Calculated properties

* Ta2NbMoSe8 [Imm2], neutral Se vacancy defect (VSe) (site 4 of 4), 24-atom cell, from the pure elements: HSE06 hybrid DFT (remark: doubtful: it includes the strain energy of another functional's geometry) formation energy 2.7 eV
* Pb2SeS [P4/mmm], Sb at the Se position (SbSe), under +0.75% of biaxial strain in the (001) plane, 1 in 8: DFT (PBEsol) lattice constant a 4.281 Å, lattice constant c 6.003 Å, mean distance from the doped site to its 6 nearest neighbours 3.060 Å, change in volume per atom 0.147 %
* Ag2RuBr6 [R-3]: rVV10+SOC magnetic moment 0.2 μB per atom
* Fe3Nb3SO11 [P1], far pair: B3PW91 (remark: not the ground state; doubtful: the run may have ended in a false, metastable or unconverged electronic or spin state) net spin moment of the cell 28 μB
* Sr2Ba3CaN2Sb2 [Fmmm]: vdW-DF2 volume 32 Å³ per atom
* ScZr7(010) slab [Immm], 9.8 Å film: DFT (PBEsol) work function 3.5 eV
* VRu2Si [P4/mmm], Cr at the vanadium position (Cr(V)), 1 in 8: r²SCAN+rVV10 spin polarisation near the Fermi level 68.93 %, largest spin moment on one atom 3.009 μB
* PdCu3(100) slab [I4/mmm], 7.4 Å film: r2SCAN meta-GGA surface energy 1.7 J/m²
* NiBiTe(110) slab [Pmn2_1], 12.7 Å film: HSE06 hybrid DFT (remark: doubtful: it includes the strain energy of another functional's geometry) surface energy 0.4 J/m²
* ScPbIO6 [P312], neutral O vacancy defect (VO), 27-atom cell, from the pure elements: MACE-MPA-0 (machine-learned potential) formation energy 1.9 eV
* tetragonal MnV2O4 [I4_1/amd], Pb at the vanadium position (Pb(V)), 1 in 8: r²SCAN+rVV10 (remark: not the ground state; doubtful: the reference from which the result counts may be unsound) substitution energy 4.3 eV
* kesterite Cu2ZnSnSe4 [I-4], Au substituting for Sn, 1 in 5: DFT-LDA computed gap between filled and empty levels 0.000 eV
* Ga8AsSb7 [P2], neutral As-on-Ga antisite (AsGa) (site 2 of 4), 32-atom cell, from the pure elements: DFT (PBEsol) formation energy 1.4 eV
* wurtz-kesterite Li2ZnGeSe4, Cd at the Li position (CdLi) (site 1 of 2), 1 in 8: HSE06 hybrid DFT (remark: doubtful: it includes the strain energy of another functional's geometry) substitution energy 2.3 eV
* 6H-BaFeO3 [P6_3/mmc], As at the Fe position (AsFe) (site 2 of 2), 1 in 6: DFT (PBEsol) substitution energy -0.3 eV
* HfZrO4 [P-4m2], Ta substituting for Hf, under +1.2% of biaxial strain in the (001) plane, 12.5% Ta: DFT (PBEsol) (remark: doubtful) largest spin moment on one atom 0.509 μB
* PtAuAg2 [R-3m], (11-20) surface, 7.0 Å film: r2SCAN meta-GGA (remark: doubtful) density of states within about 0.2 eV of the Fermi level 0.343 states/eV per atom
* MgBeSe2(11-20) slab [P3m1], 7.8 Å film: SevenNet-l3i5 (machine-learned potential) surface energy 0.3 J/m²
* Zr5NbB4C [C2/m]: HSE03 density of states within about 0.4 eV of the Fermi level 0.329 states/eV per atom, energy of mixing from Zr5NbC5 and Zr5NbB5 in the C2/m structure 0.659 meV/atom
* BaZnAlSi2 [I-4m2], (100) surface, 6.7 Å film: DFT-LDA density of states within about 0.2 eV of the Fermi level 0.529 states/eV per atom
* Ca3Zn2Ge4(010) slab [C2/m], 8.4 Å film: HSE06 hybrid DFT (remark: doubtful: it includes the strain energy of another functional's geometry) surface energy 0.8 J/m²
* GaAl4PAs4 [Cm], Si substituting for As (next to 3 Al and 1 Ga), 1 in 20: HSE06 hybrid DFT computed widest gap near the Fermi level 1.798 eV, computed gap between filled and empty levels 0.000 eV
* Nb8V2Mo [C2/m]: r2SCAN meta-GGA volume 17 Å³ per atom
* BaMgGe [P213], neutral Ba vacancy, 24-atom cell, from the pure elements: DFT (PBEsol) formation energy 3.4 eV
* GeSi2 [Pm], neutral Ge self-interstitial (Ge(i)), 24-atom cell, Si-rich: PET-OMat-S (machine-learned potential) formation energy 3.5 eV
* CrCo2Ga [Fm-3m], Fe substituting for Cr, 1 in 8: DFT (PBEsol) density of states within about 0.4 eV of the Fermi level 0.908 states/eV per atom, spin polarisation near the Fermi level 77.50 %, net spin moment of the cell 26.11 μB, largest spin moment on one atom 2.773 μB
* NaCN [Pnma]: r2SCAN meta-GGA formation energy -0.3 eV per atom; vs experimental value: NaCN (cubic, Fm-3m): formation enthalpy = -90.8 kJ/mol (298 K)
* Ti2Ta5Nb [I4/mmm], neutral Ta-on-Ti antisite (TaTi), 32-atom cell, from the pure elements: r²SCAN+SOC formation energy -0.2 eV
* LaPtNi2Pd2 [Cmmm]: MACE-MPA-0 (machine-learned potential) volume 17 Å³ per atom
* hcp Co [P63/mmc], (0001) surface, 6.0 Å film: DFT-LDA surface energy 2.8 J/m²; vs experimental value: Co (β (HCP), P63/mmc): mean surface energy = 2.1 J/m²
* K4H3F [Pm-3m], Cl substituting for F, 1 in 4: mBJ computed widest gap near the Fermi level 6.408 eV, computed gap between filled and empty levels 6.408 eV
* MgTiPdIn [P4mm]: optB88-vdW formation energy -0.4 eV per atom